Simulation summary

1. the gas-phase reaction Si(OCH3)3(CH2CH2CH3) + HOSiH2OSiH2OH → Si(OCH3)2(CH2CH2CH3)(OSiH2OSiH2OH) + CH3OH, second reactant: a molecular model of a pair of neighbouring silanols; surface modeled: silica: ωB97M-V//ωB97X-D3(BJ) Eckart tunneling factor at the highest transition state (100 °C) 1.4, Eckart tunneling factor at the highest transition state (200 °C) 1.2, Eckart tunneling factor at the highest transition state (300 °C) 1.2, Eckart tunneling factor at the highest transition state (400 °C) 1.1
2. Li2PdIn [F-43m], r2SCAN structure: r2SCAN+SOC ballistic conductance per area (across the (001) plane) 0.845 ×10¹⁵ S/m², ballistic conductance per area (across the (110) plane) 0.806 ×10¹⁵ S/m², ballistic conductance per area (across the (111) plane) 0.830 ×10¹⁵ S/m²
3. amorphous phase of In-Ga-Zn-O with 1:1:4 cation stoichiometry, O atom (bonded to 1 In and 3 Zn; 3.63 Å from the defect) at interstitial H (charge -1; as H on metal; nearest metals Ga at 1.5 Å, In at 2.3 Å, Zn at 2.5 Å, Zn at 2.5 Å and Zn at 3.1 Å): r²SCAN (remark: such values missed their lab check; a learned potential made the glass; usually not the lowest form at this charge; includes a lasting rearrangement of the glass) quadrupole coupling C_Q of ¹⁷O -1.17 MHz, field-gradient asymmetry η 0.89
4. freestanding (001)-oriented Hf0.5Zr0.5O2 thin film 6 cation layers thick, cut from the ferroelectric orthorhombic Pca2_1 phase, polar axis c, Hf and Zr in alternate planes, with 2 × (O replaced by NH) on each face per 26 Å² cell, faces named by its polarization as cut: PBEsol on r2SCAN+rVV10 geometries (remark: not checked against measurements) energy of the crystal that it was cut from relative to the bulk monoclinic (P21/c) phase 55.8 meV per cation
5. amorphous Zr4Al3, melt-quenched, atoms at rest: LDA + Kubo-Greenwood on PBEsol geometries (remark: the same calculation in r2SCAN missed its lab check on glasses; a learned potential made the glass) residual resistivity 174 μΩ cm
6. polar orthorhombic (Pca21) Hf0.5Zr0.5O2 with Ca on 3.12% of the cation sites and compensating vacancies on 1.56% of the O sites, (001) film at 0% biaxial strain, one quasi-random Zr16Hf15CaO63 cell, single domain, axis 1 the long one and 3 along the polarization as counted from fluorite: r2SCAN+rVV10 (remark: not checked against measurements) elastic constant C11 378 GPa, elastic constant C22 388 GPa, elastic constant C33 384 GPa, elastic constant C23 128 GPa, elastic constant C13 118 GPa, elastic constant C12 150 GPa
7. RuTaSi [Ima2, no. 46], structure optimized with r2SCAN, axes chosen so that b > a > c: LAK + Boltzmann transport with a constant mean free path (remark: not checked against measurements) transverse orbital magnetoresistance Δρ/ρ (averaged over three axes, with field times mean free path at 100 T nm) 2.6 %, transverse orbital magnetoresistance Δρ/ρ (averaged over three axes, with field times mean free path at 1000 T nm) 91 %, longitudinal orbital magnetoresistance Δρ/ρ (averaged over three axes, with field times mean free path at 100 T nm) 0.82 %, longitudinal orbital magnetoresistance Δρ/ρ (averaged over three axes, with field times mean free path at 1000 T nm) 19 %
8. ZnF2 surface with (110) orientation, reaction Zn* + 2 F* + 2 Ga(NMe2)3(g) → Zn vacancy + Zn(NMe2)2(g) + 2 GaF(NMe2)2(g) at a top Zn atom (originally bonded to 5 F), surface unit cell of 1.65 nm²: ωB97M-V//r2SCAN+rVV10 (remark: r2SCAN+rVV10 missed its lab check on which materials etch) overall reaction energy per atom removed 3.72 eV
9. deposition of rhodium on Rh(111) by thermal ALD cycles of cyclopentadienyl(1,5-cyclooctadiene)rhodium/HI/H2, doses: 10 Pa for 2 s then 100 Pa for 10 s then 100 Pa for 10 s, with 5 s purges, cod: 1,5-cyclooctadiene: a mean-field microkinetic model on RPBE//rev-vdW-DF2 (worse than guessing on published processes) (remark: this model missed its lab check; the model has no sink for the precursor's carbon, so any that stays limits growth; no growth of Rh; that may be false, as this functional puts deposition too far uphill) net Rh growth per cycle (100 °C) 0.00 atoms/nm², net Rh growth per cycle (200 °C) 0.00 atoms/nm², net Rh growth per cycle (300 °C) 0.00 atoms/nm², net Rh growth per cycle (400 °C) 0.00 atoms/nm²
10. MoOCl4 on clean RuO2(110), coverage 0.85 per nm², reacted: split into MoOCl3 (on O and Ru) and Cl (on Ru), 1 Mo-Cl bond opened: r2SCAN+rVV10 (remark: this method missed its lab check; the slab's magnetism is unchecked; the slab's magnetism is probably much exaggerated; other products may be lower) reactive adsorption energy from the gas (negative if exothermic) -3.42 eV
11. clean Si0.75Ge0.25(001)-2×1, strained to the lattice of Si (−1.0%), reaction PH3(g) → PH2* + H* (dissociative adsorption) at the two atoms of one dimer (bare Si and bare Si), 2.36 nm² cell: transition-state theory on HSE06-D3(BJ)//r2SCAN+rVV10 (remark: r2SCAN+rVV10 missed its lab check on barriers; one random arrangement of the alloy) log10 of the rate of crossing the barrier in s⁻¹ (from the gas at 1 Torr, per free site, 1000 °C) 4.5, log10 of the rate constant of crossing the barrier in s⁻¹ (from the adsorbed state, 400 °C) 5.9, log10 of the rate constant of crossing the barrier in s⁻¹ (from the adsorbed state, 600 °C) 7.4, log10 of the rate constant of crossing the barrier in s⁻¹ (from the adsorbed state, 800 °C) 8.4, log10 of the rate constant of crossing the barrier in s⁻¹ (from the adsorbed state, 1000 °C) 9.1
12. gas-phase reaction SbCl2(NCO) → SbCl2 + NCO: a collision-limit estimate on r2SCAN-D4//PBE0-D3(BJ) (remark: not checked against measurements) log10 of an upper bound on the high-pressure rate constant in s⁻¹ (200 °C) -16.7, log10 of an upper bound on the high-pressure rate constant in s⁻¹ (300 °C) -10.6, log10 of an upper bound on the high-pressure rate constant in s⁻¹ (400 °C) -6.4
13. amorphous phase of In-Ga-Zn-O with 4:1:1 cation stoichiometry, O atom (bonded to 3 In; 3.83 Å from the defect) at interstitial H (charge -1; as H on metal; nearest metals Zn at 1.7 Å, In at 2.1 Å, Ga at 2.2 Å, In at 3.2 Å and In at 3.7 Å): HSE06 on r2SCAN geometries (remark: such values missed their lab check; a learned potential made the glass; usually not the lowest form at this charge; includes a lasting rearrangement of the glass) quadrupole coupling C_Q of ¹⁷O 5.84 MHz
14. 4H-carborundum, hydrogen at an interstitial site, 4H polytype, charge 0, spin 1/2, about C3v symmetry, nucleus: C with 4 Si at 1.88 to 1.89 Å, 3.83 Å from the atom with the most spin, mean of 3 alike: DD-PBE0 on HSE06 geometries (remark: this charge is never the stable one) isotropic ¹³C hyperfine coupling a 16.5 MHz, axial ¹³C hyperfine coupling b (A∥ = a + 2b) 1.84 MHz, net spin on the atom (in its Voronoi cell) 0.018 electrons
15. uncovered (111) face of copper, Cl atom (bonded to Sb, and to Cu of the surface; one of 2 alike) of intact adsorbed SbCl3, surface concentration Γ = 1.14 nm⁻²: PBEsol ΔSCF on r2SCAN+rVV10 geometries (remark: its lab check passed, but had no case like this; at best metastable, as a reacted form is lower) core-level Cl 2p3/2 binding energy (from the Fermi level, calibrated to one measured line) 198.50 eV
16. clean Pt(111) single-crystal surface, ordered monolayer of the thiol C18H38S (R-SH → RS* + ½ H2, R = octadecyl), 4.28 molecules/nm², 2 per cell: optB88-vdW on rev-vdW-DF2 geometries (remark: not checked against measurements) reaction energy per molecule (from the uncoated surface and the gas, negative if favourable) -3.53 eV
17. O monovacancy close to the am-Al2O3/beta-Ga2O3(-201) heterointerface, 4.4 Å into the amorphous Al2O3 from interface 2, at a site bonded to 3 Al, Fermi level at the VBM of β-Ga2O3, against O2 molecules: r²SCAN (remark: one site in one model; a nearby site is lower; a lower state of another sort isn't counted; a lower structure may be missing; not checked against measurements) formation energy (charge +2) -0.06 eV
18. elementary step SiClOC(CH3)(CHC(CH3)(O))* → acac* + SiCl* over the Ni/Si-terminated NiSi(111) slab, acac: acetylacetonate: harmonic transition-state theory on optB88-vdW//rev-vdW-DF2 (remark: the same calculation in rev-vdW-DF2 missed its lab check on barriers; the barrier may be too low, as DFT didn't follow the whole path) log10 of the forward rate constant in s⁻¹ (200 °C) 7.3, log10 of the forward rate constant in s⁻¹ (300 °C) 8.5, log10 of the forward rate constant in s⁻¹ (400 °C) 9.4, log10 of the backward rate constant in s⁻¹ (300 °C, per site at unit coverages) 3.9
19. vacant O site near the boundary between non-crystalline HfO2 and non-crystalline Al2O3, distance to interface 2 = 3.0 Å, in a-HfO2, Hf coordination number 2: r²SCAN (remark: one site in one model; a lower structure may be missing; the same calculation in HSE06 missed its lab check) transition level above valence band of amorphous HfO2 (+2/+1) 3.01 eV
20. InGaZnO4 in the amorphous state, O atom (bonded to 1 In, 1 Ga and 2 Zn at 1.85 to 2.44 Å), pristine structure from quench run 3: HSE06 on r2SCAN geometries (remark: such values missed their lab check; a learned potential made the glass) quadrupole coupling C_Q of ¹⁷O 3.67 MHz
21. homogeneous gas reaction in which AlH(CH3)2 and AlCl3 swap ligands to yield AlH(CH3)Cl and Al(CH3)Cl2: ωB97X-D3(BJ) Al-C distance (reacting bond in the first reactant) 1.95 Å, Al-C Mayer bond order (reacting bond in the first reactant) 1.06, Hirshfeld charge on the Al in the first reactant 0.55 e, Al-Cl distance (reacting bond in the second reactant) 2.07 Å, Al-Cl Mayer bond order (reacting bond in the second reactant) 1.27, Hirshfeld charge on the Al in the second reactant 0.54 e
22. transition state of the gas-phase oxidative addition Rh(EtCp) + SiH2Cl2 → Rh(SiH2Cl)(EtCp)Cl, step 2 of 2 on the singlet surface: ωB97X-D3(BJ) magnitude of the imaginary frequency 115 cm-1, Rh-Cl distance (additional bond between the two reactants) 2.47 Å, Rh-Cl Mayer bond order (additional bond between the two reactants) 0.42, total Hirshfeld charge on the first reactant's atoms 0.20 e
23. NiZr2P [P2_1/m, no. 11], r2SCAN-relaxed structure, b < a < c: PBEsol + Boltzmann transport with a constant relaxation time (remark: the same calculation in r2SCAN missed its lab check on Hall coefficients for a constant mean free path; so anisotropic that a polycrystal's value can lie far from the mean) ordinary weak-field Hall coefficient at 295 K (negative if electron-like) (averaged over directions) 1.13 ×10⁻¹⁰ m³/C
24. methylated silica glass (SiCOH) with equal numbers of methyl groups and Si atoms (simulation cell Si22C22O33H66), one triplet O2 molecule, lowest-energy interstitial site of one cell, centre 2.45 Å from the nearest pristine host atom, shortest contact with the host O···H 2.72 Å: r2SCAN on r2SCAN+rVV10 geometries (remark: not checked against measurements; the glass is a bond-switching model; the search can miss sites where the gas takes an electron or reacts) solution energy (from the free gas, negative if bound) -0.07 eV
25. otherwise H-passivated Si(001)-2×1 surface, reaction PH3(g) → PH2* + H* (dissociative adsorption; PH2 goes to the Si atom and H to the Ge atom) at the two atoms of one dimer (bare Si and bare Ge), surface cell area 2.36 nm²: ωB97M-V//r2SCAN+rVV10 (remark: r2SCAN+rVV10 missed its lab check on barriers) activation barrier (from the adsorbed state) 0.99 eV, transition-state energy (relative to the separated reactants) -0.17 eV, reverse barrier 2.04 eV
26. cubic Y2O3 [Ia-3], Cl migration by the vacancy mechanism, path: the lowest for long-range travel, on O's site, paired with a vacancy of O, charge +3: GGA-PBEsol (remark: a rival form or path lies close; not checked against measurements) migration volume (positive if pressure raises the barrier) 5.2 Å³, slope of the migration barrier with tensile biaxial strain in the (001) plane (minimum over orientations) -142 meV/%, slope of the migration barrier with tensile biaxial strain in the (001) plane (maximum over orientations) 43 meV/%, slope of the migration barrier with tensile strain under uniaxial stress along [110] (minimum over orientations) -103 meV/%, slope of the migration barrier with tensile strain under uniaxial stress along [110] (maximum over orientations) 22 meV/%
27. P21/c Hf0.5Zr0.5O2 co-doped with 3.12% Y on the cation sublattice and 1.56% H on the anion sublattice, fully relaxed, single Zr16Hf15YO63H SQS: r2SCAN+rVV10 effective coordination number of Y 6.9, mean bond length of Y 2.241 Å, effective coordination number of Hf 6.7, mean bond length of Hf 2.127 Å, effective coordination number of Zr 6.7, mean bond length of Zr 2.140 Å
28. Si(111) with one H on each top Si atom, etch step (*Si)SiCl3 + HF(g) + H2O(g) → *SiH + H2O(g) + SiCl3F(g) (HF breaking the last Si-Si back bond, with H2O as the proton's relay), surface unit cell of 1.15 nm²: r2SCAN+rVV10 (remark: this method missed its lab check on barriers; a higher saddle may lie on the way; the saddle covers only a later part of the step; the saddle covers only part of the step) reverse barrier (from the adsorbed products) 2.53 eV
29. the aqueous cleavage of the Sn-O bond of Sn(OH)3-OSn(OH)2CH3 (a cluster model of a tin-oxo resist) by HF with H3O⁺, 3 further explicit waters, etchant at 1 mol/L, its parts already together, a path on which the metal first binds the new group: r2SCAN-D4/SMD//B3LYP-D4 (remark: this method missed its lab check; includes the metal's uptake of water; the metal may hold too few waters; forms with a further bridge, which can be much lower, were left out) Gibbs energy of the product complex relative to the separated reactants (25 °C) -81.5 kJ/mol
30. β-trisilicon tetranitride, titanium on the silicon site paired with hydrogen at an interstitial site, charge 0, spin 1/2, about Cs symmetry, nucleus: H with 1 N at 1.03 Å and 1 Ti at 2.32 Å, part of the defect, 2.32 Å from the atom with the most spin: r2SCAN on HSE06 geometries isotropic ¹H hyperfine coupling a 4.12 MHz, axial ¹H hyperfine coupling b (A∥ = a + 2b) 5.79 MHz, net spin on the atom (in its Voronoi cell) 0.015 electrons
31. Ga(C2H7NO)(C2H8NO)(OH)(H2O)2³⁺ (aq), octahedral, singlet, ligand bound by 2 alcohol OH and 1 amine N, protonated at amine N and coordinated alcohol O ×2; ligand, in any protonation state: ethanolamine: ωB97M-V/SMD//B3LYP-D4 with no outer waters Wiberg bond order from Ga to the ligand's amine N 0.46, Wiberg bond order from Ga to the ligand's alcohol OH 0.34, Wiberg bond order from Ga to hydroxide 0.64, lowest Wiberg bond order from Ga to water 0.35, highest Wiberg bond order from Ga to water 0.37
32. amorphous gallium zinc oxide with an atomic Ga:Zn ratio of 2:1, O atom (bonded to 3 Ga and 1 Zn; to 3 Ga without the defect; 2.61 Å from the defect) at an O vacancy holding one H (charge +1; as H on metal; the missing O was bonded to 2 Ga and 1 Zn; nearest metals Ga at 1.8 Å, Zn at 2.0 Å, Ga at 2.5 Å, Zn at 3.1 Å and Ga at 3.3 Å): HSE06 on r2SCAN geometries (remark: such values missed their lab check; a learned potential made the glass) quadrupole coupling C_Q of ¹⁷O 3.33 MHz